Simulation summary

compound & space group & case & functional & remark & result \\
\hline
Al2C2TiV3 & P3m1, no. 156 & (11-20)-oriented surface, 4.4 Å thin film & PBEsol & - & work function 3.97 eV \\
Ba2BiIn & Amm2, no. 38 & - & PET-OMAD-S (machine-learned potential) & - & bulk modulus 25 GPa \\
CuPt-ordered GaInAs2 & R3m & (11-20) surface, 6.2 Å film & LDA & doubtful: it includes the strain energy of another functional's geometry & surface energy 0.71 J/m2 \\
Hf2MgO5 & Cmcm, no. 63 & - & PBE0@PBE & - & calculated smallest direct gap 7.216 eV \\
BeAgGaS3 & P-1 & - & AM05 & - & calculated widest gap near the Fermi level 2.127 eV; calculated gap between filled and empty levels 2.127 eV \\
Mo3S6Te2V & Pm, no. 6 & - & r2SCAN+D3(BJ) & - & density 5.478 g/cm³; mean distance to the nearest neighbour 2.436 Å; lattice constant a 5.950 Å; lattice constant b 3.220 Å; lattice constant c 12.66 Å; β of the conventional cell 100.7 ° \\
In2GaAl2As5 & R3m & (11-20) surface, 6.2 Å film & vdW-DF-cx & - & electron affinity 4.61 eV \\
AlC4HfZr2 & Pmmm, no. 47 & neutral Zr-on-Hf antisite (Zr_Hf), supercell of 32 atoms & rSCAN & - & density of states within about 0.4 eV of the Fermi level 0.363 states/eV per atom \\
As4Ga5P & Cm, no. 8 & neutral Ga vacancy (V_Ga) (site 2 of 5), pure-element reservoirs, 30-atom supercell & WC & doubtful & defect formation energy 3.00 eV \\
Cd3S3Se2Zn2 & R3m, no. 160 & - & PBEsol & - & lattice constant a 4.064 Å; lattice constant c 49.91 Å; density 5.040 g/cm³; mean distance to the nearest neighbour 2.424 Å; shortest distance between two atoms 2.312 Å \\
CSTl2V & P-6m2, no. 187 & (11-20)-oriented surface, 5.1 Å thin film & r2SCAN+rVV10 & doubtful & largest spin moment on one atom 1.233 μB \\
InBi & - & (100) film, about 12 Å thick, with Sb for the outermost Bi & PBE & - & density of states within about 0.2 eV of the Fermi level 0.437 states/eV per atom \\
Pd4Se & P-421c, no. 114 & (001)-oriented surface, 11.3 Å thin film & r²SCAN & - & surface energy 1.27 J/m2 \\
Ga3InSe3Te & P1, no. 1 & Ge incorporated on the Ga sublattice (Ge_Ga) (site 5 of 6), 1-in-12 replacement & PBE+D3(BJ) & doubtful & net spin moment of the cell 0.096 μB; largest spin moment on one atom 0.011 μB \\
fluorite-type CoSi2 & Fm-3m, no. 225 & (111)-oriented surface, 18.6 Å thin film & LDA (VWN) & doubtful: it includes the strain energy of another functional's geometry & surface energy 1.82 J/m2 \\
orthorhombic B2Os & Pmmn, no. 59 & Mo incorporated on the Os sublattice (Mo_Os), 1-in-8 replacement & r²SCAN & doubtful: it includes the strain energy of another functional's geometry & substitution energy -0.83 eV \\